Computed values

We ran r2SCAN with half a core hole on a random O atom in amorphous In-Ga-Zn oxide (In:Ga:Zn = 2:2:1) (defect-free) (remark: such values missed their lab check; a learned potential made the glass) and found that its O K-edge XAS centroid (528–548 eV, 1 eV broadening, calibrated to the measured ZnO peak), averaged over the 4 sites bonded to 3 In and 1 Ga is 538.54 eV, its O K-edge XAS centroid (528–548 eV, 1 eV broadening, calibrated to the measured ZnO peak), averaged over the 6 sites bonded to 3 In and 1 Zn is 538.56 eV, its O K-edge XAS centroid (528–548 eV, 1 eV broadening, calibrated to the measured ZnO peak), averaged over the 13 sites bonded to 1 In and 2 Ga is 539.01 eV, its 3-site mean of the normalised first moment M_1/M_0 of the O K-edge XAS for absorbers bonded to 1 In, 2 Ga and 1 Zn (528–548 eV integration window, 1 eV broadening, calibrated against the measured ZnO peak) is 539.07 eV, its 8-site mean of the normalised first moment M_1/M_0 of the O K-edge XAS for absorbers bonded to 1 In, 1 Ga and 1 Zn (528–548 eV integration window, 1 eV broadening, calibrated against the measured ZnO peak) is 538.80 eV and its 3-site mean of the normalised first moment M_1/M_0 of the O K-edge XAS for absorbers bonded to 1 In, 1 Ga and 2 Zn (528–548 eV integration window, 1 eV broadening, calibrated against the measured ZnO peak) is 538.64 eV.
We ran r2SCAN with a full core hole on a hydroxyl's O at interstitial H (charge +1) in a-InGaZnO (In:Ga:Zn = 1:3:2) (remark: such values missed their lab check; a learned potential made the glass; some sites include a lasting rearrangement of the glass) and found that its O K-edge absorption centroid (528–548 eV, 1 eV broadening, calibrated to the measured ZnO peak, minimum over 35 sites) is 538.88 eV, its centre of gravity of the oxygen K-edge X-ray absorption from 528 to 548 eV, with 1 eV broadening and the energy scale set by the measured ZnO peak, largest of 35 site values is 540.04 eV, its 1σ spread of the O K-edge absorption centroid over 35 sites is 0.28 eV, its spectral center of mass of the oxygen K-edge XAS within 528–548 eV, after 1 eV broadening and alignment to the measured ZnO peak, mean over the 3 oxygen sites 2-fold coordinated by gallium is 539.60 eV, its O K-edge XAS centroid (528–548 eV, 1 eV broadening, calibrated to the measured ZnO peak), averaged over the 5 sites bonded to 1 Ga and 1 Zn is 539.42 eV and its O K-edge XAS centroid (528–548 eV, 1 eV broadening, calibrated to the measured ZnO peak), averaged over the 3 sites bonded to 1 Ga and 2 Zn is 539.71 eV.